DFT results

With LAK on r2SCAN geometries, we obtain for a Zn atom (bonded to 4 O at 1.92 to 2.18 Å) in amorphous In-Ga-Zn oxide (In:Ga:Zn = 1:3:2) (defect-free, quenched sample 4) (remark: such values missed their lab check; a learned potential made the glass) an electric quadrupole interaction constant C_Q(⁶⁷Zn) of 35.1 MHz.

Calculations on an O atom (bonded to 3 Ga and 1 Zn at 1.89 to 2.12 Å) in a-InGaZnO4 obtained at a quenching rate of 270 K ps⁻¹ (defect-free, melt-quenched sample 8) with LAK on r2SCAN geometries (remark: such values missed their lab check; a learned potential made the glass) yield a ¹⁷O quadrupolar coupling constant C_Q of 3.02 MHz.

Calculations on the reaction P(SiH3)3(g) + Cl* → P(SiH3)2* + SiH3Cl(g) (exchange with a surface group; the two bonds swap partners) at a surface Si atom on Si(111) covered with adsorbed chlorine (cell area 1.15 nm²) with transition-state theory on r2SCAN+rVV10 (remark: not checked against measurements) yield a log10 of the rate constant (s⁻¹) for reaction from the adsorbed state at 800 °C of -6.1 and a log10 of the rate constant (s⁻¹) for reaction from the adsorbed state at 1000 °C of -3.8.

Calculations on NbI3 (P63/mcm) with rev-vdW-DF2 (remark: not checked against measurements; has imaginary modes; open d shells are described poorly without a U) yield a harmonic formation enthalpy at 298 K relative to solid Nb and gaseous I2 at 1 bar of -0.724 eV/atom.

Calculations on the gas-phase ligand exchange Al(C2H5)3 + SiH2Cl2 → Al(C2H5)2Cl + SiH2ClCH2CH3 with r2SCAN-D4//ωB97X-D3(BJ) (remark: not checked against measurements) yield a singlet TS enthalpy relative to isolated reactants (T = 298 K) of 37.1 kJ/mol.

With r2SCAN+rVV10//rev-vdW-DF2, we obtain for PH3 adsorbed on Si-terminated IrSi(011) (axes b < a < c) (remark: the same calculation in rev-vdW-DF2 missed its lab check on binding energies) an adsorption free energy in the harmonic approximation at 200 °C and 10 Pa of -0.21 eV, an adsorption free energy in the harmonic approximation at 300 °C and 10 Pa of 0.04 eV and an adsorption free energy in the harmonic approximation at 400 °C and 10 Pa of 0.28 eV.

Calculations on polar orthorhombic (Pca21) ZrO2 with Mg on 3.12% of the cation sites and compensating vacancies on 1.56% of the O sites (in-plane cell vectors of the polar phase's (111) plane scaled by -2% biaxial strain, own orientation of lowest energy, one special quasi-random Zr31MgO63 cell) with r2SCAN+rVV10 (remark: not checked against measurements) yield a shortest cell edge in the pseudocubic setting of 5.032 Å, an intermediate pseudo-cubic cell parameter of 5.060 Å and a longest pseudocubic lattice parameter of 5.217 Å.

With ωB97M-V//r2SCAN+rVV10, we obtain for the reaction Zn* + 2 Cl* + CH4(g) → Zn vacancy + ZnCl(CH3)(g) + HCl(g) at a top Zn atom (originally bonded to 4 Cl) on δ-ZnCl2 (100) slab (1.82 nm² supercell) (remark: r2SCAN+rVV10 missed its lab check on which materials etch) a ΔE_rxn per atom removed (overall reaction) of 3.87 eV.